According to r²SCAN, the WSi2/ZnS(001) metal-semiconductor junction has an interface energy E_int of 2.07 J m-2. At the r²SCAN level, ScZn on Ga2AsP(001) shows an interface energy E_int of -0.80 J m-2. At the r²SCAN level, the Cd/N-terminated diamond(100) metal-semiconductor junction shows an interface energy E_int of 3.72 J m-2. According to r²SCAN, the NiGa/AlSb(001) metal-semiconductor junction has an interface energy E_int of 0.73 J m-2. According to r²SCAN, the ErZn12/CdZnTe2(001) metal-semiconductor junction has an interface energy E_int of 0.69 J m-2. At the r²SCAN level, the ZrNi2Ga/β-Ga2O3(100) metal-semiconductor junction shows an interface energy E_int of -0.82 J m-2. At the r²SCAN level, the La3In/3C-SiC(110) metal-semiconductor junction shows an interface energy E_int of 1.21 J m-2. According to r²SCAN, the Hf/AlGaSb2(110) metal-semiconductor junction has an interface energy E_int of 0.20 J m-2. According to r²SCAN, the PdIn/CdSe(0001) metal-semiconductor junction has an interface energy E_int of 0.70 J m-2. At the r²SCAN level, the PtSi/Si(111) metal-semiconductor junction, with Ba segregation shows an interface energy E_int of 0.59 J m-2. According to r²SCAN, the CoSi/Si(110) metal-semiconductor junction, with Sn segregation has an interface energy E_int of 1.67 J m-2. At the r²SCAN level, NbPtSi on Ge(001) shows an interface energy E_int of 1.31 J m-2. At the r²SCAN level, the MoPt2Si3/InGaP2(110) metal-semiconductor junction shows an interface energy E_int of 0.90 J m-2. At the r²SCAN level, ZrZn2 on Si(001) shows an interface energy E_int of 0.17 J m-2. According to r²SCAN, the Ti2AlC/GaAs(110) metal-semiconductor junction has an interface energy E_int of -0.22 J m-2. According to r²SCAN, the FeB4/Si(111) metal-semiconductor junction has an interface energy E_int of 1.19 J m-2. According to r²SCAN, the RhBi2/Si(100) metal-semiconductor junction has an interface energy E_int of 0.38 J m-2. According to r²SCAN, the Ti3Pd5/GaN(10-10) metal-semiconductor junction has an interface energy E_int of 0.58 J m-2. At the r²SCAN level, the Ni2P/AlGaN2(10-10) metal-semiconductor junction shows an interface energy E_int of 1.52 J m-2. At the r²SCAN level, the YPt2/AlGaN2(0001) metal-semiconductor junction shows an interface energy E_int of 0.74 J m-2. According to r²SCAN, the V3Si/O-terminated diamond(100) metal-semiconductor junction has an interface energy E_int of -2.41 J m-2. According to r²SCAN, the NiB/Si(111) metal-semiconductor junction has an interface energy E_int of 0.18 J m-2. At the r²SCAN level, the Rh3Te2/AlGaN2(0001) metal-semiconductor junction shows an interface energy E_int of 1.64 J m-2. At the r²SCAN level, the CaSi2/4H-SiC(0001) metal-semiconductor junction shows an interface energy E_int of 1.43 J m-2.